Simulation summary

Crystal; Symmetry; System; Theory; Remark; Result
Ni4ZrHf2Ge2Si2; Imm2; -; r2SCAN+rVV10; -; "average DOS within approximately ±0.4 eV of the Fermi level 0.355 states/eV per atom; formation energy referenced to the Immm phases of Zr3Ni4Ge2Si2 and Hf3Ni4Ge2Si2 7.051 meV/atom"
VMgGe; P4/nmm; -; HSE12s; -; average DOS within approximately ±0.4 eV of the Fermi level 0.470 states/eV per atom
GaInCo4Fe2; P4/mmm; -; r2SCAN+rVV10; -; "average DOS within approximately ±0.4 eV of the Fermi level 0.575 states/eV per atom; degree of spin polarisation around E_F -33.64 %; maximum atom-resolved spin moment 3.024 μB"
PdNi5C2; C2; -; BEEF-vdW; -; average DOS within approximately ±0.4 eV of the Fermi level 0.577 states/eV per atom
Sn4NiPd2; R-3m; point defect Ga_Sn (7-fold site), on 1 of 16 sublattice sites; MS-PBEl; -; average DOS within approximately ±0.4 eV of the Fermi level 0.362 states/eV per atom
Ta3CSe3; R-3; -; DFT-r2SCAN; -; average DOS within approximately ±0.4 eV of the Fermi level 0.392 states/eV per atom
NbZr2Hf2S10; P-3m1; neutral point defect S_Hf, supercell size: 45 atoms; optB88-vdW; -; average DOS within approximately ±0.4 eV of the Fermi level 0.192 states/eV per atom
VZrHf5Sb2; Amm2; -; DFT-r2SCAN; -; "average DOS within approximately ±0.4 eV of the Fermi level 0.706 states/eV per atom; Hill shear modulus 52.42 GPa; VRH-averaged elastic modulus E 136.8 GPa; maximum zone-centre vibrational frequency of the computational cell 287.3 cm-1; formation energy referenced to the P-62m phases of Zr6VSb2 and Hf6VSb2 11.94 meV/atom; isotropic Poisson ratio (VRH) 0.304"
SrInAlGe2; P3m1; Tl substituting for Al, 1 in 9; DFT-r2SCAN; -; average DOS within approximately ±0.4 eV of the Fermi level 0.115 states/eV per atom
Ta5W2VC8; Cm; neutral W vacancy (site 1 of 2), 48-atom cell; rMS-RPBEl; doubtful: the average over energy may be far from the value at the Fermi level itself, and can even change the other way; average DOS within approximately ±0.4 eV of the Fermi level 0.330 states/eV per atom
TaSi4C5; P3m1; Bi substituting for Ta, 1 in 4; DFT-PBEsol; -; average DOS within approximately ±0.4 eV of the Fermi level 0.178 states/eV per atom
Ti2Nb3Ge3; P63/mcm; -; DFT-PBEsol; -; average DOS within approximately ±0.4 eV of the Fermi level 0.879 states/eV per atom
Ga4CuNi3Ca2; P-4m2; -; DFT-HSE06; -; average DOS within approximately ±0.4 eV of the Fermi level 0.413 states/eV per atom
Si4GeSn3; Pmm2; -; r2SCAN+rVV10; -; average DOS within approximately ±0.4 eV of the Fermi level 0.054 states/eV per atom
NiNbBaAs2; I-4m2; point defect Bi_As, on 1 of 10 sublattice sites; HISS; -; average DOS within approximately ±0.4 eV of the Fermi level 0.479 states/eV per atom
Si5C3; P3m1; neutral C interstitial, 32-atom cell; SCAN; -; average DOS within approximately ±0.4 eV of the Fermi level 0.130 states/eV per atom
Sc2NiAg; P4/mmm; neutral Ag-on-Sc antisite, 32-atom cell; DFT-r2SCAN; -; average DOS within approximately ±0.4 eV of the Fermi level 0.677 states/eV per atom
Ru3Nb; I4/mmm; point defect Mn_Ru (site 2 of 2), on 1 of 24 sublattice sites; DFT-r2SCAN; -; "average DOS within approximately ±0.4 eV of the Fermi level 1.012 states/eV per atom; degree of spin polarisation around E_F -2.62 %; total spin moment m_s of the cell 2.695 μB; maximum atom-resolved spin moment 3.589 μB"
TiAgCuGa; F-43m; -; AM05; -; average DOS within approximately ±0.4 eV of the Fermi level 0.582 states/eV per atom
SnZn2Ru4Ge; P4/mmm; point defect Pb_Sn, on 1 of 4 sublattice sites; DFT-r2SCAN; -; average DOS within approximately ±0.4 eV of the Fermi level 0.881 states/eV per atom
La2AsTe; R-3m; -; DFT-PBEsol; -; average DOS within approximately ±0.4 eV of the Fermi level 0.430 states/eV per atom
TaMo3Se6Te2; P3m1; Bi substituting for Se (site 1 of 6), 1 in 18; DFT-r2SCAN; -; "average DOS within approximately ±0.4 eV of the Fermi level 0.339 states/eV per atom; degree of spin polarisation around E_F -1.98 %; total spin moment m_s of the cell 2.174 μB; maximum atom-resolved spin moment 0.369 μB"
RhTi2Si2; P4/mbm; point defect As_Si, on 1 of 12 sublattice sites; DFT-HSE06; -; average DOS within approximately ±0.4 eV of the Fermi level 0.298 states/eV per atom
Al2CaSi2; P6_3/mmc; point defect As_Si, on 1 of 12 sublattice sites; SOGGA; -; average DOS within approximately ±0.4 eV of the Fermi level 0.205 states/eV per atom